DFT results

We ran r2SCAN on Fe₂Ir [No. 164] and found that its maximum on-site magnetic moment is 3.21 μB, its magnetization is 2.09 T, its modulus of the electron spin polarization P(E_F) is 35 % and its magnetic energy difference ΔE = E_other − E_FM (lowest-energy other order) is 98 meV per magnetic atom.

When Mg₂CoNi₃ [No. 166] is calculated with r2SCAN, the maximum on-site magnetic moment is 1.85 μB, the magnetization is 0.42 T, the modulus of the electron spin polarization P(E_F) is 49 % and the magnetic energy difference ΔE = E_other − E_FM (lowest-energy other order) is 94 meV per magnetic atom.

When BaMn₂S₂ [No. 139] is calculated with PBE, the maximum on-site magnetic moment is 2.45 μB, the magnetization is 0.00 T, the modulus of the electron spin polarization P(E_F) is 0.0 % and the magnetic energy difference ΔE = E_other − E_FM (lowest-energy other order) is -135 meV per magnetic atom.

We ran r2SCAN on MnTi₃N₄ [No. 139] and found that its maximum on-site magnetic moment is 3.43 μB, its magnetization is 0.00 T, its modulus of the electron spin polarization P(E_F) is 0.0 % and its magnetic energy difference ΔE = E_other − E_FM (lowest-energy other order) is -24.6 meV per magnetic atom.

We ran r2SCAN on Mn₃BiSb₂ [No. 166] and found that its maximum on-site magnetic moment is 4.13 μB, its magnetization is 1.01 T, its modulus of the electron spin polarization P(E_F) is 29 % and its magnetic energy difference ΔE = E_other − E_FM (lowest-energy other order) is 78 meV per magnetic atom.

We ran r2SCAN on KCo3Ru4O12 [Im-3] and found that its maximum on-site magnetic moment is 1.85 μB, its magnetization is 0.00 T and its modulus of the electron spin polarization P(E_F) is 100 %.

When RbAgFeF₆ [No. 47] is calculated with r2SCAN+U, the maximum on-site magnetic moment is 4.02 μB, the magnetization is 0.00 T, the modulus of the electron spin polarization P(E_F) is 0.0 % and the magnetic energy difference ΔE = E_other − E_FM (lowest-energy other order) is -83 meV per magnetic atom.

We ran PBE on Mn₂NCl [No. 33] and found that its maximum on-site magnetic moment is 3.32 μB, its magnetization is 0.00 T and its magnetic energy difference ΔE = E_other − E_FM (lowest-energy other order) is -409 meV per magnetic atom.